DFT results

amorphous SiO2 with 4.1 OH per nm², H2 adsorbed on a full inhibitor layer of benzotriazole (bound by benzotriazole + OH* → C6H4N3* + H2O; 2.1 per nm²), 1.45 nm² cell; r2SCAN+rVV10 (remark: one patch of a glass that a learned potential made; the slab has a lower form); shortest adsorbate–surface H–O distance (H of the adsorbate, O of the surface): 2.86 Å; Bader charge of the adsorbate: 0.00 e
amorphous WO3, OH coverage 4.1 nm⁻² (native WOx model), tricarbonyl(trimethylenemethane)ruthenium adsorbed on a full inhibitor layer of acetic acid (bound by AcOH + OH* → C2H3O2* + H2O; 3.4 per nm²), A = 1.46 nm² per cell; r2SCAN+rVV10 (remark: one patch of a glass that a learned potential made); shortest adsorbate–surface H–O distance (H of the adsorbate, O of the surface): 2.23 Å; height of the precursor Ru atom above the topmost heavy atom of the undisturbed layer: 0.8 Å; Bader charge of the adsorbate: 0.02 e
amorphous Al2O3 with 7.2 OH/nm², phenol adsorbed, A = 1.11 nm² per cell; r2SCAN+rVV10 (remark: includes a surface proton's move; one patch of a glass that a learned potential made; the slab has a lower form); shortest adsorbate–surface H–O distance (H of the adsorbate, O of the surface): 1.43 Å; shortest adsorbate–surface O–H distance (O of the adsorbate, H of the surface): 1.50 Å; maximum relative elongation of the molecule's O–H bonds on adsorption: 10 %; Bader charge of the adsorbate: 0.00 e
amorphous MoO3 with 4.1 OH/nm² (model of the native oxide on Mo), tricarbonyl(trimethylenemethane)ruthenium adsorbed on a full inhibitor layer of 3-hexyne (bound by hexyne + H* → C6H11*; 2.7 per nm²), A = 1.46 nm² per cell; r2SCAN+rVV10 (remark: one patch of a glass that a learned potential made); shortest adsorbate–surface H–O distance (H of the adsorbate, O of the surface): 2.33 Å; height of the precursor Ru atom above the topmost heavy atom of the undisturbed layer: 1.1 Å; Bader charge of the adsorbate: -0.01 e